First-principles data

## FePt3 [P63/mmc], (0001) surface, 8.9 Å film
DFT (PBEsol) results
remark: doubtful
near-Fermi-level density of states (DOS, window half-width ≈ 0.2 eV): 1.152 states/eV per atom
near-E_F spin polarization: -17.37 %

## monoclinic Cu1 Ir1 S2 [C2/m]
HLE16 results
harmonic mean of the directional hole effective masses: 1.161 m_e

## trigonal In3 Pt2 [P-3m1], point defect Pb_In (6-fold site), 1 in 18
rev-vdW-DF2 results
remark: doubtful: it includes the strain energy of another functional's geometry
energy of substitution: 1.27 eV

## monoclinic O4 Pt1 Ru1(010) surface [P21/c], 9.0 Å film
DFT-LDA results
electron work function: 6.52 eV

## tetragonal anhydrous calcium sulfate [I41/a]
B3LYP results
calculated widest gap in the density of states around E_F: 8.499 eV
calculated energy separation between the highest filled and lowest empty states: 8.499 eV

## hexagonal Ag3 Ba2 In6(10-10) surface [P-62m], 7.4 Å film
HSE06 hybrid DFT results
remark: doubtful
near-Fermi-level density of states (DOS, window half-width ≈ 0.2 eV): 0.247 states/eV per atom

## triclinic C1 S5 Y5 [P-1], point defect V_Y (q = 0) (site 3 of 3), 33-atom cell, from the pure elements
r²SCAN+SOC results
remark: doubtful: it includes the strain energy of another functional's geometry
energy of formation: 4.15 eV

## monoclinic Ti1 V5(110) surface [C2/m], 3.6 Å film
HSE06 hybrid DFT results
near-Fermi-level density of states (DOS, window half-width ≈ 0.2 eV): 0.932 states/eV per atom

## tetragonal Hf2 Ni2 Sn1(100) surface [P42/mnm], 3.5 Å film
r²SCAN+rVV10 results
near-Fermi-level density of states (DOS, window half-width ≈ 0.4 eV): 0.969 states/eV per atom

## monoclinic I2 P1 Sb1 Zn2 [Pm]
rev-vdW-DF2 results
crystallographic density D_x: 4.839 g/cc
mean nearest-neighbor separation: 2.556 Å
mean Sb–neighbor distance (4 nearest neighbors): 2.596 Å
mean P–neighbor distance (4 nearest neighbors): 2.514 Å

## rhombohedral Nb1 S8 Zr3 [R-3m]
rev-vdW-DF2 results
ΔH_f: -1.58 eV per atom

## La4Cu2O [I4/mmm], neutral La vacancy (next to 1 Cu and 1 O), 35-atom cell
r2SCAN meta-GGA results
average outward movement of the atoms coordinating the defect site: 0.024 Å
largest host-atom relaxation distance: 0.310 Å

## TaNiSi [R-3m], (10-11) surface, 13.2 Å film
MACE-MPA-0 (machine-learned potential) results
surface energy σ: 2.04 J/m²

## orthorhombic Cu1 In4 Ir1 [Fmmm], point defect Ni_Cu, 1 in 4
r2SCAN meta-GGA results
near-Fermi-level density of states (DOS, window half-width ≈ 0.4 eV): 0.463 states/eV per atom

## In2Al4PAs5 [Cm], Se substituting for As (site 3 of 5), 1 in 15
r²SCAN+rVV10 results
calculated widest gap in the density of states around E_F: 1.620 eV
calculated energy separation between the highest filled and lowest empty states: 0.000 eV

## hexagonal Ca1 Ni3 Si2 [P6/mmm], point defect Ge_Si, 1 in 12
HSE06 hybrid DFT results
energy of substitution: 0.40 eV

## rhombohedral Br1 K1 O3(11-20) surface [R3m], 11.9 Å film
HSE06@PBE results
E_vac − E_VBM: 7.52 eV

## ZrPt6Zn5 [C2/m], neutral Zn vacancy (site 2 of 3), 36-atom cell, from the pure elements
DFT (PBEsol) results
remark: doubtful
energy of formation: 1.39 eV

## hexagonal Al1 Ba3 N3 [P63/m]
PET-OMat-S (machine-learned potential) results
volume: 23.8 Å^3/atom

## tetragonal Al3 P2 Sb1 [I-4m2], point defect Hg_Al (next to 2 P and 2 Sb), 1 in 15
r²SCAN-L results
remark: doubtful: it includes the strain energy of another functional's geometry
energy of substitution: 1.72 eV

## orthorhombic ordered Zr2ZnIn0.75Ga0.25 [Immm]
r2SCAN meta-GGA results
remark: doubtful: it includes the strain energy of another functional's geometry
E_mix (ref. Zr2ZnIn and Zr2ZnGa, both I4/mmm): 2.455 meV per atom

## Ti2PdSi2 [C2/m], As substituting for Si (next to 3 Pd, 1 Si and 5 Ti), 1 in 12
PET-MAD-S 1.6 (machine-learned potential) results
energy of substitution: 0.44 eV

## trigonal Ba3 Bi2 Na3 Sb1 [P31m], point defect Bi_i (q = 0), 27-atom cell
B1WC results
maximum local spin moment: 0.156 μB

## triclinic Ca4 Cu1 [P-1], point defect Li_Cu, 1 in 6
r²SCAN+SOC results
remark: doubtful: it includes the strain energy of another functional's geometry
energy of substitution: 0.34 eV